Computed values

Within r2SCAN, an In atom (with a share of the trapped electrons; neighbours O at 2.21, 2.22, 2.22 and 2.25 Å; H at 1.97 Å; nearest metal In at 2.87 Å; 1.97 Å from the defect) at an O vacancy holding one H (charge -1; as H on metal; the missing O was bonded to 2 In and 1 Zn; nearest metals In at 2.0 Å, In at 2.1 Å, Zn at 2.4 Å, Ga at 2.8 Å and Ga at 2.9 Å) in amorphous InGaZnO4 (remark: such values missed their lab check, which had only other elements; a learned potential made the glass; metals trap two of the electrons, and in HSE06 such forms are almost never as stable as charge +1; the sign means little, as η is near 1) is found to have a ¹¹⁵In quadrupole coupling C_Q (eQV_zz/h) of 75 MHz and an EFG asymmetry parameter η of 0.97.